DFT results

Task: estimate the DFT (r2SCAN) result for the Si–W complex (SiHf–WHf) in monoclinic HfO2 (P2_1/c, No. 14) (net spin 1 μB at charge +3 and 0 μB at charge +2) (remark: the same atoms are lower as another defect; one charge would lose its carrier to a band; such energies were too low in their lab check).
Answer: vertical emission energy if radiative (electron capture at charge +3) 3.77 eV